Calculated properties

| crystal | space group | case | method | remark | result |
|---|---|---|---|---|---|
| K3Au5Tl | Imma | r2SCAN structure, axes a < c < b | DFT (PBEsol) | - | product of bulk resistivity and electron mean free path for current along a, with constant mean free path 29.8 ×10⁻¹⁶ Ω m²; ρλ along the b axis at constant λ 51.5 ×10⁻¹⁶ Ω m²; c-axis ρ₀λ figure of merit in the constant-mean-free-path approximation 46.3 ×10⁻¹⁶ Ω m²; resistivity times electron mean free path (same λ for all states, from the directional mean of the conductivity) 40.2 ×10⁻¹⁶ Ω m² |
| a-Si₃N₄ surface bearing 4.3 NH₂ groups and 4.3 NH groups per nm² | - | reaction N-H* + HfCp(NMe2)3 → N-Hf(C5H5)(NMe2)2* + HNMe2 (HfCp(NMe2)3 = (cyclopentadienyl)tris(dimethylamido)hafnium) at a full inhibitor layer of butanal (bound by butanal → C4H8O*; 0.9 per nm²), 1.16 nm² cell, gas at 10 Pa | transition-state theory on optB88-vdW//r²SCAN+rVV10 | not checked against measurements; its edge-sharing tetrahedra may be unusually reactive; one patch of a glass that a learned potential made; the slab has a lower form; with estimated vibrations | Arrhenius activation energy of the reaction from the adsorbed state at 250 °C 0.71 eV; lg(k/s⁻¹) for the reaction starting from the adsorbed state, 250 °C 4.2; log10 of the reverse rate constant in s⁻¹ at 250 °C 9.8; lg of the reactive collision probability at the surface at 250 °C -2.7 |
| InGaZnO₄ (amorphous, quench rate = 3 K/ps) | - | O atom (neighbours Ga at 1.88 Å (which has 4 O), Zn at 2.00 Å (3 O), Zn at 2.10 Å (4 O), In at 2.18 Å (5 O); 2.97 Å from the defect) at an O vacancy (charge +2; the missing O was bonded to 1 In, 1 Ga and 2 Zn; nearest metals Zn at 2.2 Å, In at 2.5 Å, Ga at 2.7 Å, Zn at 3.0 Å and In at 3.5 Å), 1 eV broadening, energy scale calibrated to ZnO's measured peak | r²SCAN with half a core hole | not checked against measurements; a learned potential made the glass; includes a lasting rearrangement of the glass | O K-edge absorption intensity at the top of peak 1 of 2 (as a cross section) 1.09 Mb; X-ray absorption cross-section σ at the 2nd of 2 O K-edge peaks 1.33 Mb |
| reaction Ru(dmbd)(CO)3* → Ru(CO)3* + dmbd* on Ru(0001) precovered with 0.6 dmbd per nm² | - | 1.59 nm² cell, dmbd: 2,3-dimethylbutadiene | r²SCAN+rVV10//rev-vdW-DF2 | the same calculation in rev-vdW-DF2 missed its lab check on clean surfaces' barriers; the clean surface's value is doubtful; DFT didn't follow the whole path | coverage-induced shift of the transition-state energy from its clean-surface value, both relative to the gas phase 0.21 eV |
| triclinic Bi₂Rh | P1̄, No. 2 | r2SCAN structure, axes a < b < c | PBEsol + Boltzmann transport with a constant mean free path | not checked against measurements; without dispersion, so weakly bound layers or chains may lie too far apart | transverse orbital magnetoresistance Δρ/ρ at Bλ = 100 T nm (averaged over three axes) 5.4 %; transverse orbital magnetoresistance Δρ/ρ at Bλ = 1000 T nm (averaged over three axes) 130 %; longitudinal orbital magnetoresistance Δρ/ρ at Bℓ = 100 T nm, averaged over three axes 2.6 %; longitudinal orbital magnetoresistance Δρ/ρ at Bℓ = 1000 T nm, averaged over three axes 40 % |
| Si(100)-(2×1) with H-Si-Si-H surface dimers (one H per dimer atom) | - | AsH3 adsorbed, 1.18 nm² cell | r²SCAN+rVV10 | not checked against measurements | molecular E_ads, negative for exothermic adsorption -0.20 eV |
| gaseous Al(NEt2)2 | - | name: bis(diethylamido)aluminium | binary-encounter-Bethe (BEB) theory on Hartree-Fock orbitals with an ωB97M-V threshold | not checked against measurements | Maxwellian-averaged ionization rate coefficient at an electron temperature of 2 eV 1.3e-15 m³/s; Maxwellian-averaged ionization rate coefficient at an electron temperature of 3 eV 7.3e-15 m³/s; Maxwellian-averaged ionization rate coefficient at an electron temperature of 5 eV 4.1e-14 m³/s; Maxwellian-averaged ionization rate coefficient at an electron temperature of 10 eV 2e-13 m³/s |
| otherwise hydrogen-covered (0001) face of 4H-SiC with bilayer steps | - | reaction SiCl4(g) → SiCl3* + Cl* (dissociative adsorption; SiCl3 goes to the Si atom and Cl to the C atom) at an atom of a step's edge and a top atom bonded to it (bare C and bare Si), 2.62 nm² cell | r²SCAN+rVV10 | - | Si–Si distance for the bond formed in the reaction, in the product 2.43 Å; Cl-C internuclear distance across the new bond in the optimized product structure 1.83 Å |
| α-quartz O₂Si | P3₂21, No. 154 | pair made of phosphorus substituting for silicon and a hydrogen interstitial defect, charge -1, spin 1/2, about C1 symmetry, nucleus: Si with 4 O at 1.59 to 1.63 Å, 2.97 Å from the atom with the most spin | DD-PBE0 on HSE06 geometries | this charge is never the stable one | spin density integrated over the atom's Voronoi cell 0.007 electrons |
| amorphous Ga-Zn-O with Ga:Zn = 1:1 | - | Zn atom (neighbours O at 1.80, 1.88 and 1.98 Å; nearest metal Zn at 2.71 Å; 2.51 Å from the defect) at an O vacancy (charge +2; the missing O was bonded to 2 Ga and 2 Zn; nearest metals Ga at 1.8 Å, Ga at 2.4 Å, Zn at 2.5 Å, Zn at 2.8 Å and Zn at 2.8 Å) | LAK on r²SCAN geometries | such values missed their lab check; a learned potential made the glass; includes a lasting rearrangement of the glass | ⁶⁷Zn quadrupolar coupling constant C_Q 56.4 MHz; asymmetry parameter of the nuclear quadrupole interaction 0.46 |
| LaF₃ (0001) surface | - | reaction La* + 3 F* + 3 Al(CH3)3(g) → La vacancy + La(CH3)3(g) + 3 AlF(CH3)2(g) at a top La atom (originally bonded to 9 F), 1.33 nm² cell | rev-vdW-DF2//r²SCAN+rVV10 | r2SCAN+rVV10 missed its lab check on which materials etch | overall reaction energy, normalized per atom removed 7.46 eV |
| SiH₃SiH₂/CoSi₂(111) (Si termination, CH₂CHCH₂ precoverage 6.3 nm⁻²) | - | 1.12 nm² cell | r²SCAN+rVV10//rev-vdW-DF2 | the same calculation in rev-vdW-DF2 missed its lab check on clean surfaces; the surface itself rearranges; the layer rearranges into a higher form than its reference, and a lower one may exist; the search may have missed a lower arrangement of the layer | ΔE_form (ref. SiH₄(g) and H₂(g)) 0.81 eV |
| gaseous MoO2H2⁺ | - | doublet, rearranged, cation of: dihydridodioxomolybdenum | ωB97X-D3(BJ) | - | Mo Hirshfeld charge 1.19 e; algebraically smallest Hirshfeld charge of an individual oxygen atom -0.25 e; Hirshfeld charge of the most positive oxygen atom -0.17 e; algebraically smallest Hirshfeld charge of an individual hydrogen atom -0.03 e; Hirshfeld charge of the most positive hydrogen atom 0.26 e; net Hirshfeld spin population at the Mo site 0.93 |
| interstitial H in amorphous In-Ga-Sn-Zn oxide (In:Ga:Sn:Zn = 2:1:1:2) | - | charge -1, as a hydroxyl whose O is bonded to Sn at 2.21 Å, In at 2.31 Å, In at 2.41 Å, with the next O 2.2 Å from H | DFT (r2SCAN) | a learned potential made the glass; this method's wavenumbers just missed their lab check | harmonic O–H stretch wavenumber 3504 cm^-1; R_O-H 0.979 Å; q_Bader(H) 0.59 e |
| Ta2N | P-31m | O trapped at a vacancy of Ta, O next to 5 Ta and 2 N, including the vacancy's formation, O taken from H2O with release of H2, removed Ta referred to the pure element | r²SCAN+rVV10 on rescaled r²SCAN geometries | not checked against measurements | dissolution energy neglecting zero-point vibrations 1.68 eV; dissolution energy with r2SCAN zero-point correction 1.46 eV |
| alpha-Ga₂O₃ | - | sodium interstitial defect, in the growth that favours it most, with chemical potentials relative to the elements of -1.4 eV for Na | r²SCAN with HSE06 band edges + a hydrogenic model with r²SCAN's band mass | a lower state may be missing; not checked against measurements | defect formation energy ΔH_D,q (q = 0, E_F = E_V) 4.15 eV |